Calculated properties

compound; space group; case; method; remark; result
InGaAsBi; R3m, #160; -; PBE; without LO-TO splitting; maximum zone-center phonon frequency (no LO-TO splitting) 226 1/cm
Re₇B₃; P6₃mc, #186; neutral Vac_Re (site 3 of 3), Re-rich case, periodic cell with 40 atoms; SevenNet-l3i5 (machine-learned potential); -; defect formation enthalpy ΔH_f 1.77 eV
TiBr₃; R3̄, #148; nanosheet, 1-layer slab; MACE-MPA-0 (machine-learned potential); doubtful: it includes the strain energy of another functional's geometry; heat of formation -1.40 eV atom⁻¹
TiSi2-type TiGe₂; -; (100) face, t_film = 6.2 Å; LDA; -; work function 4.28 eV
Mg2STe; P3m1; (11-20) surface, 10.7 Å film; PBEsol; -; surface energy σ 0.34 J/m²
Cs₄HFI₂; Cmmm, #65; O_F, substitution level 1/4; PBE0; doubtful; theoretical widest gap in the density of states around E_F 3.190 eV
rock-salt RbF; -; (001) face, t_film = 16.8 Å; PBEsol; -; "average nearest-neighbor distance 2.779 Å; slab thickness d between the centres of the outermost atoms 14.03 Å; shortest interatomic distance 2.755 Å"
LaSO; Cmce; (110) surface, 10.7 Å film; HSE06@PBE; -; theoretical minimum direct band gap 3.003 eV